Relaxed structures from a DFT study of interstitial N at the threading edge (a-type) dislocation in GaN (P63mc)

They can include metastable forms and reference structures, such as a clean host or a free molecule. Learned potentials proposed many of the starting structures, and made any amorphous part.

The defect in the dipole's cell (Ga340N341, charge +1), relaxed in r2SCAN:
681
Lattice="27.1075 0 -0.0001 1.6682 27.6389 -0.0003 0 0 10.3674" pbc="T T T"
Ga 19.426 0.212 -0.001
Ga 22.787 0.207 0.003
Ga 26.193 0.348 0.002
Ga 2.496 0.527 0.002
Ga 5.898 0.689 0
Ga 22.716 11.142 0
Ga 25.781 11.224 0
Ga 21.189 13.911 0.001
Ga 24.239 13.931 0.003
Ga 27.234 14.152 -0.001
Ga 19.749 16.799 -0.001
Ga 25.69 16.836 0
Ga 1.538 17.154 0.003
Ga 4.571 17.338 0.001
Ga 18.481 19.812 0.006
Ga 26.984 19.862 0.013
Ga 2.938 20.049 0.006
Ga 15.443 19.993 0
Ga 6.062 20.153 0.001
Ga 4.33 22.833 0
Ga 7.598 22.907 -0.001
Ga 22.757 25.088 0.019
Ga 19.293 25.253 0.004
Ga 26.244 25.26 0.008
Ga 2.544 25.431 0.005
Ga 15.905 25.422 -0.001
Ga 5.912 25.578 0.001
Ga 9.238 25.632 -0.001
Ga 21.339 19.417 0.116
Ga 24.107 19.419 0.058
Ga 20.603 22.539 0.092
Ga 24.872 22.543 0.053
N 21.161 8.381 1.946
N 24.299 8.399 1.946
N 18.034 8.455 1.945
N 27.414 8.515 1.945
N 14.947 8.61 1.942
N 3.343 8.734 1.937
N 11.937 8.826 1.93
N 6.17 9.145 1.891
N 9.124 9.208 1.881
N 19.65 11.199 1.938
N 22.714 11.154 1.939
N 25.771 11.239 1.939
N 16.622 11.362 1.938
N 1.666 11.458 1.938
N 13.633 11.574 1.934
N 4.596 11.776 1.923
N 10.698 11.846 1.917
N 7.639 11.933 1.915
N 21.195 13.928 1.931
N 24.23 13.948 1.933
N 18.199 14.108 1.934
N 27.212 14.179 1.938
N 15.219 14.334 1.937
N 3.066 14.464 1.935
N 12.239 14.549 1.931
N 6.104 14.635 1.931
N 9.188 14.661 1.929
N 22.723 16.617 1.911
N 19.757 16.826 1.928
N 25.669 16.876 1.932
N 16.799 17.093 1.94
N 1.519 17.176 1.944
N 13.795 17.282 1.938
N 4.559 17.353 1.941
N 7.646 17.424 1.939
N 10.739 17.399 1.938
N 18.461 19.837 1.939
N 26.993 19.876 1.948
N 15.432 20.006 1.942
N 2.942 20.057 1.948
N 12.34 20.125 1.943
N 6.063 20.155 1.946
N 9.207 20.177 1.945
N 19.43 0.177 1.967
N 22.782 0.164 1.971
N 16.036 0.333 1.962
N 26.182 0.302 1.966
N 2.49 0.489 1.965
N 12.648 0.513 1.963
N 5.895 0.664 1.969
N 9.26 0.678 1.968
N 17.804 2.94 1.96
N 21.121 2.882 1.96
N 24.441 2.914 1.962
N 0.704 3.044 1.962
N 14.443 3.09 1.959
N 4.122 3.24 1.967
N 11.041 3.285 1.965
N 7.585 3.452 1.979
N 19.511 5.635 1.954
N 22.766 5.616 1.955
N 16.244 5.73 1.955
N 26.04 5.677 1.957
N 2.257 5.827 1.961
N 12.932 5.9 1.958
N 5.672 6.099 1.972
N 9.521 6.174 1.969
N 24.097 19.537 1.968
N 21.366 19.553 1.984
N 24.789 22.423 2.011
N 20.614 22.474 1.972
N 17.362 22.629 1.956
N 28.149 22.663 1.956
N 4.333 22.817 1.957
N 14.095 22.796 1.953
N 7.597 22.894 1.955
N 10.846 22.886 1.953
N 22.758 25.027 1.988
N 19.289 25.228 1.967
N 26.224 25.191 1.972
N 2.538 25.394 1.966
N 15.905 25.395 1.96
N 5.908 25.553 1.963
N 9.236 25.611 1.962
N 12.556 25.554 1.96
Ga 19.451 2.035 2.589
Ga 22.783 2.024 2.591
Ga 26.153 2.146 2.593
Ga 16.088 2.173 2.589
Ga 2.452 2.328 2.595
Ga 12.702 2.357 2.591
Ga 5.884 2.521 2.598
Ga 9.287 2.539 2.596
Ga 21.133 4.728 2.589
Ga 17.854 4.786 2.588
Ga 24.415 4.758 2.59
Ga 0.629 4.88 2.592
Ga 14.544 4.927 2.587
Ga 4.019 5.074 2.597
Ga 11.161 5.126 2.592
Ga 7.57 5.315 2.633
Ga 19.574 7.476 2.59
Ga 22.736 7.455 2.591
Ga 25.896 7.514 2.592
Ga 1.912 7.65 2.594
Ga 16.435 7.569 2.589
Ga 13.345 7.722 2.589
Ga 4.942 7.864 2.594
Ga 10.35 7.929 2.588
Ga 21.17 10.212 2.591
Ga 24.268 10.229 2.592
Ga 18.088 10.29 2.59
Ga 27.339 10.348 2.592
Ga 15.055 10.451 2.588
Ga 3.24 10.572 2.588
Ga 12.067 10.663 2.583
Ga 6.156 10.941 2.586
Ga 9.152 10.99 2.582
Ga 19.649 13.02 2.589
Ga 22.718 12.971 2.59
Ga 25.782 13.059 2.592
Ga 16.64 13.199 2.586
Ga 1.672 13.292 2.589
Ga 13.659 13.415 2.584
Ga 4.632 13.588 2.589
Ga 7.653 13.729 2.587
Ga 10.686 13.653 2.586
Ga 21.185 15.729 2.584
Ga 24.259 15.747 2.592
Ga 18.2 15.937 2.581
Ga 27.238 16.002 2.593
Ga 15.234 16.176 2.585
Ga 3.093 16.289 2.592
Ga 12.235 16.373 2.587
Ga 6.122 16.451 2.59
Ga 9.187 16.476 2.588
Ga 22.689 18.386 2.569
Ga 19.831 18.662 2.567
Ga 25.661 18.677 2.609
Ga 16.888 18.937 2.585
Ga 1.479 19.006 2.599
Ga 13.85 19.114 2.587
Ga 4.533 19.179 2.593
Ga 7.642 19.25 2.59
Ga 10.76 19.226 2.588
Ga 18.975 21.636 2.554
Ga 26.608 21.666 2.607
Ga 15.678 21.83 2.576
Ga 2.744 21.876 2.592
Ga 5.989 21.983 2.589
Ga 9.22 22.008 2.588
Ga 12.443 21.955 2.585
Ga 20.951 24.236 2.578
Ga 24.543 24.285 2.61
Ga 17.547 24.462 2.574
Ga 27.997 24.489 2.596
Ga 4.264 24.649 2.592
Ga 14.189 24.631 2.585
Ga 7.586 24.73 2.59
Ga 10.881 24.724 2.588
Ga 22.765 26.917 2.592
Ga 26.182 27.045 2.595
Ga 19.36 27.06 2.585
Ga 2.493 27.231 2.594
Ga 15.968 27.234 2.587
Ga 5.894 27.395 2.593
Ga 12.589 27.4 2.589
Ga 9.247 27.459 2.592
Ga 7.665 8.441 2.714
Ga 23.463 21.172 2.756
N 21.134 4.74 4.547
N 17.859 4.798 4.546
N 24.414 4.775 4.548
N 0.624 4.904 4.55
N 14.553 4.943 4.547
N 19.578 7.475 4.537
N 22.735 7.457 4.538
N 25.89 7.515 4.537
N 1.897 7.643 4.532
N 16.446 7.563 4.534
N 13.37 7.706 4.528
N 4.913 7.841 4.523
N 10.392 7.899 4.515
N 7.674 8.146 4.509
N 21.17 10.205 4.533
N 24.272 10.223 4.533
N 18.084 10.276 4.531
N 27.348 10.335 4.532
N 15.051 10.43 4.529
N 3.252 10.554 4.528
N 12.062 10.643 4.522
N 6.175 10.896 4.505
N 9.141 10.95 4.499
N 19.64 13.004 4.526
N 22.722 12.961 4.528
N 25.799 13.044 4.529
N 16.625 13.174 4.527
N 1.692 13.273 4.53
N 13.645 13.393 4.527
N 4.65 13.565 4.521
N 10.674 13.631 4.518
N 7.656 13.708 4.515
N 21.183 15.708 4.518
N 24.277 15.73 4.522
N 18.175 15.901 4.521
N 27.253 15.986 4.531
N 15.224 16.155 4.53
N 3.104 16.272 4.531
N 6.127 16.438 4.528
N 12.226 16.356 4.528
N 9.184 16.463 4.527
N 22.746 18.344 4.48
N 19.761 18.581 4.5
N 25.661 18.663 4.527
N 16.889 18.917 4.533
N 1.47 18.995 4.541
N 13.852 19.102 4.535
N 4.529 19.172 4.539
N 7.64 19.245 4.537
N 10.759 19.219 4.536
N 15.688 21.829 4.547
N 5.985 21.991 4.548
N 9.221 22.014 4.546
N 12.45 21.959 4.545
N 22.785 2.044 4.555
N 19.452 2.051 4.554
N 16.092 2.194 4.552
N 26.154 2.176 4.554
N 2.452 2.361 4.558
N 12.704 2.383 4.556
N 5.886 2.545 4.567
N 9.286 2.559 4.566
N 4.015 5.101 4.559
N 11.168 5.147 4.556
N 7.579 5.325 4.591
N 18.957 21.618 4.553
N 26.581 21.682 4.566
N 2.731 21.885 4.555
N 20.981 24.284 4.557
N 24.557 24.301 4.571
N 17.553 24.481 4.551
N 27.991 24.513 4.562
N 14.194 24.648 4.551
N 4.261 24.671 4.556
N 7.586 24.748 4.553
N 10.883 24.739 4.551
N 22.772 26.933 4.564
N 19.369 27.084 4.556
N 26.185 27.076 4.561
N 2.494 27.263 4.558
N 15.971 27.26 4.554
N 5.895 27.422 4.558
N 12.589 27.422 4.556
N 9.248 27.48 4.558
N 23.39 21.249 4.688
Ga 19.431 0.208 5.184
Ga 22.789 0.202 5.184
Ga 26.192 0.344 5.187
Ga 16.032 0.363 5.183
Ga 2.496 0.527 5.186
Ga 12.644 0.545 5.182
Ga 5.898 0.689 5.184
Ga 9.26 0.7 5.183
Ga 21.121 2.906 5.181
Ga 24.444 2.943 5.181
Ga 17.802 2.965 5.179
Ga 0.708 3.079 5.182
Ga 14.443 3.116 5.179
Ga 4.125 3.276 5.182
Ga 11.04 3.318 5.178
Ga 7.587 3.463 5.182
Ga 19.511 5.645 5.178
Ga 22.765 5.628 5.179
Ga 16.248 5.739 5.174
Ga 26.038 5.691 5.178
Ga 2.253 5.842 5.174
Ga 12.938 5.909 5.168
Ga 5.676 6.123 5.17
Ga 9.515 6.207 5.164
Ga 18.034 8.445 5.179
Ga 21.16 8.376 5.181
Ga 24.299 8.394 5.182
Ga 27.413 8.504 5.182
Ga 14.952 8.592 5.178
Ga 3.34 8.714 5.181
Ga 11.949 8.802 5.175
Ga 6.209 9.088 5.161
Ga 9.102 9.152 5.154
Ga 22.716 11.139 5.184
Ga 19.643 11.181 5.182
Ga 25.782 11.221 5.185
Ga 16.611 11.338 5.179
Ga 1.681 11.435 5.181
Ga 13.624 11.548 5.175
Ga 4.622 11.746 5.175
Ga 10.682 11.817 5.171
Ga 7.645 11.907 5.171
Ga 21.189 13.9 5.184
Ga 24.243 13.922 5.187
Ga 18.178 14.072 5.181
Ga 27.234 14.153 5.184
Ga 15.202 14.307 5.177
Ga 3.091 14.439 5.181
Ga 12.223 14.526 5.178
Ga 6.117 14.617 5.179
Ga 9.184 14.644 5.177
Ga 22.73 16.574 5.194
Ga 19.726 16.751 5.186
Ga 25.689 16.844 5.196
Ga 16.783 17.066 5.179
Ga 1.539 17.153 5.188
Ga 4.571 17.338 5.185
Ga 13.784 17.261 5.181
Ga 7.649 17.414 5.182
Ga 10.734 17.385 5.181
Ga 24.096 19.474 5.181
Ga 18.467 19.799 5.195
Ga 26.992 19.861 5.203
Ga 2.941 20.049 5.191
Ga 15.436 19.991 5.184
Ga 12.341 20.119 5.183
Ga 6.063 20.153 5.186
Ga 9.207 20.176 5.183
Ga 24.849 22.472 5.195
Ga 20.485 22.58 5.244
Ga 17.351 22.652 5.183
Ga 28.156 22.684 5.2
Ga 4.335 22.834 5.188
Ga 14.098 22.808 5.181
Ga 7.599 22.907 5.184
Ga 10.849 22.897 5.182
Ga 22.78 25.074 5.196
Ga 26.24 25.243 5.196
Ga 19.275 25.265 5.187
Ga 2.545 25.431 5.189
Ga 15.902 25.423 5.181
Ga 5.913 25.579 5.185
Ga 9.238 25.632 5.183
Ga 12.555 25.576 5.182
Ga 21.315 19.191 5.262
Ga 22.835 21.245 6.981
N 16.049 0.313 7.147
N 2.488 0.487 7.149
N 12.652 0.508 7.147
N 17.804 2.938 7.143
N 21.12 2.881 7.144
N 24.442 2.916 7.145
N 0.704 3.044 7.146
N 14.448 3.083 7.144
N 11.043 3.282 7.149
N 19.51 5.635 7.138
N 22.765 5.616 7.139
N 16.245 5.73 7.139
N 26.04 5.678 7.141
N 2.257 5.828 7.145
N 12.934 5.898 7.142
N 21.161 8.382 7.13
N 24.299 8.401 7.13
N 18.034 8.456 7.129
N 27.413 8.518 7.129
N 14.947 8.611 7.126
N 3.342 8.736 7.121
N 11.938 8.825 7.114
N 6.169 9.146 7.074
N 9.125 9.208 7.065
N 19.651 11.203 7.122
N 22.714 11.158 7.123
N 25.769 11.245 7.124
N 16.625 11.367 7.123
N 1.664 11.462 7.122
N 13.633 11.574 7.118
N 4.595 11.778 7.107
N 10.699 11.847 7.101
N 7.639 11.933 7.099
N 21.196 13.937 7.114
N 24.225 13.961 7.117
N 18.205 14.12 7.12
N 27.206 14.19 7.122
N 15.222 14.336 7.12
N 3.064 14.467 7.119
N 6.103 14.636 7.115
N 12.24 14.55 7.115
N 9.188 14.661 7.113
N 22.713 16.653 7.108
N 19.774 16.856 7.115
N 25.653 16.905 7.126
N 16.806 17.095 7.121
N 1.514 17.182 7.127
N 13.8 17.283 7.122
N 4.556 17.354 7.125
N 7.646 17.425 7.123
N 10.741 17.399 7.122
N 21.394 19.606 7.064
N 24.043 19.604 7.094
N 18.485 19.829 7.124
N 26.97 19.887 7.136
N 15.447 20.005 7.126
N 2.93 20.056 7.132
N 12.346 20.125 7.128
N 6.058 20.154 7.13
N 9.207 20.177 7.129
N 20.903 22.381 7.097
N 24.658 22.415 7.15
N 17.422 22.62 7.139
N 4.319 22.813 7.144
N 14.113 22.792 7.138
N 7.595 22.892 7.14
N 10.851 22.885 7.138
N 19.327 25.171 7.148
N 2.532 25.389 7.15
N 15.918 25.384 7.144
N 5.906 25.55 7.147
N 9.237 25.61 7.146
N 12.56 25.551 7.144
N 19.432 0.173 7.151
N 22.784 0.17 7.152
N 26.181 0.3 7.15
N 5.894 0.663 7.153
N 9.261 0.676 7.152
N 4.122 3.239 7.151
N 7.585 3.451 7.163
N 5.672 6.099 7.156
N 9.522 6.173 7.152
N 28.101 22.651 7.157
N 22.772 25.048 7.165
N 26.215 25.185 7.161
Ga 19.45 2.033 7.774
Ga 22.785 2.027 7.775
Ga 26.152 2.144 7.776
Ga 16.093 2.162 7.773
Ga 2.451 2.327 7.779
Ga 12.704 2.354 7.775
Ga 5.884 2.52 7.781
Ga 9.287 2.538 7.779
Ga 21.132 4.728 7.773
Ga 17.854 4.784 7.772
Ga 24.416 4.76 7.774
Ga 0.629 4.88 7.775
Ga 14.546 4.923 7.771
Ga 4.018 5.073 7.781
Ga 11.162 5.124 7.775
Ga 7.571 5.314 7.816
Ga 19.574 7.476 7.774
Ga 22.736 7.456 7.775
Ga 25.896 7.515 7.776
Ga 16.435 7.57 7.773
Ga 1.911 7.651 7.777
Ga 13.346 7.721 7.773
Ga 4.941 7.865 7.778
Ga 10.35 7.929 7.772
Ga 21.17 10.214 7.775
Ga 24.267 10.232 7.776
Ga 18.089 10.292 7.774
Ga 27.338 10.352 7.776
Ga 15.057 10.453 7.772
Ga 3.238 10.575 7.772
Ga 12.068 10.663 7.767
Ga 6.155 10.942 7.77
Ga 9.152 10.99 7.766
Ga 19.652 13.025 7.774
Ga 22.717 12.975 7.776
Ga 25.778 13.067 7.776
Ga 16.645 13.205 7.771
Ga 1.667 13.298 7.772
Ga 13.661 13.416 7.768
Ga 4.629 13.59 7.773
Ga 7.653 13.73 7.77
Ga 10.687 13.654 7.77
Ga 21.19 15.737 7.776
Ga 24.252 15.762 7.778
Ga 18.211 15.951 7.773
Ga 27.225 16.02 7.775
Ga 15.239 16.177 7.77
Ga 3.087 16.293 7.775
Ga 12.238 16.374 7.771
Ga 6.12 16.452 7.774
Ga 9.188 16.477 7.772
Ga 22.729 18.431 7.781
Ga 19.855 18.684 7.778
Ga 25.595 18.736 7.77
Ga 16.896 18.932 7.775
Ga 1.456 19.014 7.782
Ga 13.857 19.115 7.772
Ga 4.524 19.181 7.776
Ga 10.762 19.227 7.772
Ga 7.64 19.251 7.773
Ga 19.009 21.6 7.769
Ga 26.48 21.669 7.768
Ga 15.698 21.824 7.768
Ga 2.715 21.874 7.773
Ga 5.982 21.982 7.773
Ga 9.22 22.008 7.771
Ga 12.451 21.954 7.769
Ga 21.026 24.24 7.768
Ga 24.526 24.251 7.775
Ga 17.559 24.455 7.773
Ga 27.984 24.482 7.777
Ga 4.259 24.646 7.776
Ga 14.195 24.628 7.771
Ga 7.585 24.729 7.774
Ga 10.883 24.722 7.772
Ga 22.774 26.928 7.777
Ga 19.376 27.035 7.772
Ga 26.178 27.04 7.775
Ga 2.491 27.227 7.777
Ga 15.973 27.227 7.773
Ga 5.893 27.394 7.777
Ga 12.591 27.398 7.774
Ga 9.247 27.458 7.775
Ga 7.665 8.442 7.898
N 22.786 2.048 9.739
N 19.451 2.054 9.738
N 16.092 2.194 9.735
N 26.155 2.178 9.738
N 2.452 2.361 9.741
N 12.704 2.383 9.739
N 9.286 2.559 9.749
N 21.133 4.742 9.731
N 17.858 4.799 9.73
N 24.414 4.777 9.732
N 0.624 4.904 9.733
N 14.553 4.943 9.73
N 4.015 5.102 9.742
N 11.168 5.148 9.739
N 19.578 7.476 9.721
N 22.735 7.458 9.722
N 25.89 7.516 9.72
N 1.896 7.644 9.716
N 16.446 7.564 9.717
N 13.37 7.707 9.711
N 4.913 7.841 9.706
N 10.392 7.9 9.699
N 7.674 8.147 9.693
N 21.169 10.207 9.716
N 24.271 10.225 9.717
N 18.085 10.279 9.715
N 27.346 10.337 9.715
N 15.053 10.433 9.713
N 3.252 10.554 9.711
N 12.063 10.644 9.706
N 6.175 10.896 9.688
N 9.141 10.95 9.682
N 19.643 13.009 9.71
N 22.72 12.964 9.712
N 25.795 13.049 9.712
N 16.631 13.181 9.711
N 1.691 13.273 9.713
N 13.648 13.394 9.71
N 4.65 13.565 9.705
N 10.675 13.632 9.701
N 7.657 13.709 9.699
N 21.183 15.717 9.701
N 24.266 15.739 9.704
N 18.194 15.92 9.707
N 27.255 15.985 9.712
N 15.23 16.156 9.713
N 3.103 16.274 9.715
N 6.127 16.438 9.712
N 12.228 16.357 9.711
N 9.185 16.464 9.71
N 22.721 18.389 9.692
N 19.821 18.626 9.695
N 25.653 18.666 9.704
N 16.9 18.917 9.717
N 1.463 18.999 9.725
N 13.857 19.103 9.719
N 4.526 19.173 9.722
N 7.64 19.245 9.72
N 10.761 19.219 9.719
N 18.977 21.633 9.724
N 15.696 21.831 9.729
N 2.719 21.883 9.736
N 5.981 21.991 9.731
N 9.22 22.014 9.729
N 12.452 21.959 9.728
N 20.983 24.303 9.733
N 17.557 24.484 9.738
N 27.986 24.514 9.745
N 14.196 24.648 9.735
N 4.258 24.67 9.739
N 7.585 24.747 9.736
N 10.884 24.739 9.735
N 19.368 27.082 9.735
N 26.185 27.085 9.742
N 2.493 27.263 9.741
N 15.971 27.259 9.737
N 5.895 27.422 9.742
N 12.589 27.422 9.74
N 9.248 27.48 9.741
N 5.886 2.545 9.75
N 7.579 5.325 9.774
N 26.52 21.686 9.751
N 24.546 24.317 9.759
N 22.773 26.945 9.75
N 22.114 21.251 10.013
N 23.362 21.25 10.013
Ga 9.515 6.208 10.348
Ga 6.209 9.088 10.345
Ga 9.102 9.152 10.337
Ga 16.034 0.361 10.365
Ga 12.645 0.544 10.365
Ga 9.26 0.7 10.366
Ga 21.12 2.907 10.364
Ga 24.445 2.945 10.365
Ga 17.801 2.966 10.363
Ga 0.708 3.08 10.366
Ga 14.444 3.117 10.361
Ga 4.125 3.276 10.365
Ga 11.04 3.318 10.362
Ga 7.587 3.463 10.365
Ga 19.511 5.646 10.361
Ga 22.765 5.629 10.363
Ga 16.248 5.74 10.358
Ga 26.038 5.692 10.362
Ga 2.253 5.843 10.358
Ga 12.939 5.909 10.351
Ga 5.676 6.123 10.353
Ga 18.034 8.447 10.363
Ga 21.16 8.377 10.364
Ga 24.298 8.395 10.365
Ga 27.412 8.505 10.366
Ga 14.952 8.593 10.361
Ga 3.34 8.715 10.364
Ga 11.949 8.802 10.358
Ga 19.644 11.185 10.365
Ga 16.614 11.342 10.362
Ga 1.681 11.435 10.364
Ga 13.625 11.549 10.359
Ga 4.622 11.746 10.358
Ga 10.683 11.817 10.355
Ga 7.645 11.907 10.355
Ga 18.185 14.086 10.363
Ga 15.205 14.308 10.361
Ga 3.091 14.44 10.364
Ga 12.224 14.526 10.361
Ga 6.117 14.617 10.362
Ga 9.185 14.644 10.361
Ga 22.717 16.608 10.366
Ga 16.791 17.068 10.366
Ga 13.787 17.262 10.365
Ga 7.65 17.414 10.365
Ga 10.735 17.386 10.365
Ga 12.344 20.119 10.366
Ga 9.208 20.175 10.366
Ga 17.378 22.647 10.366
Ga 28.144 22.683 10.364
Ga 14.103 22.807 10.364
Ga 10.849 22.897 10.365
Ga 12.556 25.575 10.365
